reaction Hf(HN(CH3)2)(N(CH3)2)2CpN* → Hf(N(CH3)2)2CpN* + HN(CH3)2* on Hf/N-terminated HfN(100) by r2SCAN+rVV10//rev-vdW-DF2 (remark: the same calculation in rev-vdW-DF2 missed its lab check; the barrier may be far too high, as the path may not begin at the reactant's lowest pose) => activation barrier from the adsorbed reactant 1.20 eV